LaPtAs [I4$_1$md], (110)-oriented surface, 4.5 Å film; PBEsol; WF: 3.47 eV
VRuNiGa [I-4m2], (100)-oriented surface, 7.6 Å film; r2SCAN; surface energy: 2.51 J/m^2
AgSbTe$_2$ [P-3m1], neutral point defect V$_\text{Te}$ (next to 6 Sb), 36-atom cell, from the pure elements; PBEsol; E$_{form}$: -0.13 eV
SrPt$_4$ZnSb [P-1], neutral point defect V$_\text{Zn}$, 42-atom cell; HISS; average DOS within approximately ±0.4 eV of the Fermi level: 0.220 states/eV per atom
Fr$_2$LuAgBr$_6$ [I4/mmm], point defect S$_\text{Br}$, 1 in 18; r2SCAN; cell length a: 7.961 Å; c-axis lattice parameter: 11.07 Å; mean distance between the dopant and its 2 nearest neighbours: 2.538 Å; per-atom volume change ΔV/V$_0$: -0.569 %
3R graphite (C), point defect S$_\text{C}$, 1 in 64; HSE06; calculated widest band gap in the vicinity of the Fermi level: 0.274 eV; calculated HOMO-LUMO gap: 0.274 eV [measured: undoped C (phase not stated): band gap = 5.5 eV (indirect)]
LaRhAsO [P4/nmm], (100) surface, 6.1 Å film; PBEsol+DMFT; largest persistent d-electron local moment in the paramagnet: 0.122 μ_B; maximum instantaneous local moment of a d shell: 1.221 μ_B; mass enhancement factor: 1.108
TiCo$_2$Al$_5$ [I4/mmm], point defect Ru$_\text{Co}$, 1 in 8; r2SCAN+rVV10; substitution energy: -0.16 eV
LaZrPd$_2$ [P4/mmm]; LDA; calculated band gap: 0.00 eV
half-Heusler NbCoGe; HISS; calculated band gap: 1.80 eV
ordered Mg$_{0.375}$Cd$_{0.375}$Zn$_{0.25}$S [P-4], point defect Ag$_\text{Mg}$ (site 1 of 2), 1 in 6; r2SCAN; cell length a: 5.640 Å; c-axis lattice parameter: 11.48 Å; mean distance between the dopant and its 4 nearest neighbours: 2.502 Å; per-atom volume change ΔV/V$_0$: 0.059 %
Y$_4$AsP$_2$ [P2$_1$/m], point defect Ta$_\text{Y}$ (next to 4 P), 1 in 16; r2SCAN; substitution energy: 3.37 eV
D019 Ti$_3$Sn, vanadium on the Sn site, 1 in 6; PBEsol; average DOS within approximately ±0.4 eV of the Fermi level: 1.194 states/eV per atom
BaSrCdAs2 [Cmc21], (100) surface, 4.5 Å film; TM; VBM depth below vacuum: 2.57 eV
SrLaSi3 [Cmcm], (001) surface, 14.1 Å film; optB88-vdW; calculated band gap: 0.00 eV
ordered WTe$_{0.25}$S$_{1.75}$ [Pm]; rVV10; cell volume per atom: 20.1 Å³ per atom